Simulation summary

PBEsol on r2SCAN geometries gives the germanium interstitial (Ge_{i}) in ditungsten carbide (P-31m) (remark: not checked against measurements) a heat of solution of Ge from bulk germanium of 4.97 eV.
r²SCAN predicts that an O atom (bonded to 1 In and 3 Ga; 3.83 Å from the defect) at interstitial H (charge -1; as H on metal; nearest metals Ga at 1.5 Å, Ga at 2.5 Å, Ga at 2.7 Å, In at 2.9 Å and In at 3.2 Å) in amorphous indium gallium zinc oxide with an atomic ratio of In:Ga:Zn = 2:3:1 (remark: such values missed their lab check; a learned potential made the glass; usually not the lowest form at this charge) has a ¹⁷O quadrupolar coupling constant C_Q of 4.56 MHz and an EFG asymmetry parameter η of 0.10.
harmonic transition-state theory on RPBE//rev-vdW-DF2 predicts that the reaction Rh(CH2CHCHCH2)(Cp)* → Rh(cyclo[CCHCHCHCH])(CH2CHCHCH2)* + H* on Rh(211) precovered with 1.7 (Cp) per nm² (lateral cell area: 1.78 nm²) (remark: the layer rearranges into a higher form than its reference, and a lower one may exist; the search may have missed a lower arrangement of the layer; may be too fast, as any rise to the separated fragments isn't counted) has a log10(reaction probability per collision from the gas) at 300 °C, site blocking by the layer ignored of -13.5.
HSE06 gives a technetium substitutional on silicon (Tc_{Si}) in beta-silicon nitride (P63/m) (charge +2, spin 1/2, about Cs symmetry, nucleus: Si with 4 N at 1.71 to 1.78 Å, 3.02 Å from the atom with the most spin, mean of 2 alike) (remark: the isotropic part lacks core polarization) an A_iso(²⁹Si) of -16.2 MHz and an anisotropic ²⁹Si hyperfine constant b (A∥ = a + 2b) of -2.08 MHz.
rev-vdW-DF2 gives solid Ru(thd)3 (molecular lattice, sp. gr. C2/c, primitive-cell Z = 4, hypothetical packing borrowed from the Sc congener, ordered version of a disordered structure) a mean distance between bonded ruthenium and oxygen atoms of 2.001 Å, a shortest C···H contact between neighbouring molecules of 2.68 Å, a shortest H···H contact between neighboring molecules of 2.17 Å, a shortest C···C contact between neighboring molecules of 3.41 Å and a shortest Ru···C contact between neighbouring molecules of 4.36 Å.
r²SCAN gives an In atom (neighbours O at 2.03, 2.11 and 2.18 Å; H at 1.77 Å; nearest metal In at 3.06 Å; 1.77 Å from the defect) at an O vacancy with one H 2.5 Å away (charge 0; as H on metal; the missing O was bonded to 3 In; the metals nearest to the vacant site are In at 2.1 Å, In at 2.1 Å, In at 2.2 Å, Zn at 2.9 Å and Ga at 3.5 Å) in amorphous InGaZnO4 (cooled at 3 K/ps) (remark: not checked against measurements; a learned potential made the glass; it may ionize in a larger cell; this method's Ga and In couplings were 30 to 70% too small in two measured radicals; the isotropic part lacks core polarization; this form is never the stable one in HSE06) an a_iso(¹¹⁵In) of 425 MHz, a ¹¹⁵In HFCC (smallest-magnitude principal component) of 389 MHz, a ¹¹⁵In hyperfine coupling tensor principal component (intermediate in magnitude) of 391 MHz and a principal hyperfine parameter Aii of ¹¹⁵In (largest in magnitude) of 494 MHz.
DD-PBE0 on HSE06 geometries predicts that Al on Hf's site next to N on O's site in HfZrO4 (Pc) (polar orthorhombic phase, Hf and Zr in alternate (001) planes, charge +1, spin 1/2, on the O site with 2 Hf and 1 Zr at a mean 2.11 Å, about C1 symmetry, nucleus: Al with 4 O at 1.81 to 2.00 Å and 1 N at 1.93 Å, part of the defect, 1.93 Å from the atom with the most spin) has an aluminum-27 nuclear quadrupole coupling eQV_zz/h of -9.76 MHz and a spin density integrated over the atom's Voronoi cell of -0.004 electrons.
r2SCAN-D4//ωB97X-D3(BJ) predicts that the gas-phase ligand-exchange reaction Ti(N(CH3)2)4 + SiH2Cl2 → TiH(N(CH3)2)3 + SiHCl2N(CH3)2 (remark: not checked against measurements) has an enthalpy of the singlet transition state for step 1 of 2 relative to the separated reactants at 298 K of -5.9 kJ/mol.
r2SCAN+rVV10 gives the removal of one surface atom as GeH3(g) on Ge(111) with a full top-site H termination (one H per top Ge atom) after adsorbing 9.6 H per nm² (A = 1.25 nm² per surface cell) (remark: not checked against measurements; a rebuilt layer, which a real surface needn't reach; an upper bound) a lowest-energy removal cost among the sites examined, any ligands taken off the surface of 3.13 eV.
one-shot HSE06 on r2SCAN+rVV10 orbitals and geometries gives a free-standing (-111) film of 6 cation layers cut from monoclinic (P21/c) HfO2 (with 2 H2O taken up on each face, doped with 1 La for Hf and 1 interstitial H per 44 Å² cell, dopants in the second cation layer) (remark: not checked against measurements; sensitive to the arrangement of H; the k-mesh can miss a band edge) an IE (dopant-side face) of 7.05 eV, an ionisation energy of the far face of 7.30 eV, an electron affinity Eea of the film face nearer the dopant atoms of 1.23 eV, a χ (surface far from the dopants) of 1.48 eV and a calculated E_gap (counting any surface states) of 5.82 eV.
HSE06 gives an iridium substitutional on aluminum (Ir_{Al}) in wurtzite aluminum nitride (P63mc) (charge -2, spin 1, about C3v symmetry, nucleus: N with 3 Al at 1.82 to 1.83 Å and 1 Ir at 2.25 Å, 2.25 Å from the atom with the most spin, mean of 3 alike) a site-projected net spin of p character (PAW sphere) of 0.047 electrons.
B3LYP-D4/C-PCM gives the aqueous cleavage of the Si-O bond of Si(OSiH3)(OH)2-OH (a cluster model of SiO2) by HF with HCl (3 further explicit waters, etchant at 1 mol/L, its parts already together, associative path) (remark: this method missed its lab check) a rise in G at 25 °C evaluated between the same two points as the ωB97M-V barrier of 64.3 kJ/mol.
HSE06 predicts that a defect pair of substitutional oxygen and substitutional tin (O_{C}–Sn_{C}) in carbon (Fd-3m) (charge-state-specific ground-state geometry) has a (+1/0) charge transition level above the VBM at -1.5% hydrostatic volume change of 1.517 eV, a (+1/0) charge transition level above the VBM at +1.5% hydrostatic volume change of 1.543 eV, an Ev-referenced +1/0 charge-state transition energy at -2% biaxial strain in the (001) plane, most favourable orientation of 1.077 eV, an Ev-referenced +1/0 charge-state transition energy at +2% biaxial strain in the (001) plane, most favourable orientation of 1.175 eV, an ε(+1/0) − E_VBM for the lowest-energy orientation under [110] uniaxial stress at -1% strain of 1.352 eV and an ε(+1/0) − E_VBM for the lowest-energy orientation under [110] uniaxial stress at +1% strain of 1.443 eV.
r2SCAN with half a core hole gives an O atom (neighbours Ga at 1.84 Å (which has 4 O), Ga at 1.84 Å (5 O), Zn at 2.05 Å (4 O)) in amorphous Ga-Zn-O with Ga:Zn = 2:1 (quenched, defect-free, sample ID 5, 1 eV broadening applied, energy calibrant: measured ZnO peak) (remark: such values missed their lab check; a learned potential made the glass) an O K-edge absorption onset at a cross section of 0.25 Mb of 532.43 eV, a normalized first moment of the O K-edge XAS spectrum over 528–548 eV of 539.14 eV, a location of the 1st of 2 maxima in the O K-edge absorption cross-section of 535.5 eV and a hν at the 2nd of 2 O K-edge absorption maxima of 537.8 eV.
LAK with a full core hole on r2SCAN geometries gives an O atom (neighbours Zn at 1.86 Å (which has 3 O), Zn at 1.90 Å (4 O), Zn at 1.94 Å (4 O); 3.28 Å from the defect) at an O vacancy (charge 0; the missing O was bonded to 1 In and 3 Zn; nearest metals In at 1.3 Å, Zn at 1.7 Å, Zn at 2.4 Å, Zn at 2.6 Å and Zn at 3.5 Å) in amorphous In-Zn-O with In:Zn = 1:2 (1 eV smearing, energy calibration from the experimental ZnO peak position) (remark: not checked against measurements; a learned potential made the glass) an O K-edge absorption cross section at the 1st of 3 peaks of 1.03 Mb, an O K-edge absorption cross section at the 2nd of 3 peaks of 0.41 Mb and an O K-edge absorption cross section at the 3rd of 3 peaks of 0.38 Mb.
r²SCAN gives germanium diffusion by exchange with a vacancy in titanium silicon carbide (P63/mmc) (on the Si sublattice, in a pair with one Si vacancy) (remark: not checked against measurements) a vacancy–solute binding energy, positive for attraction of 0.01 eV.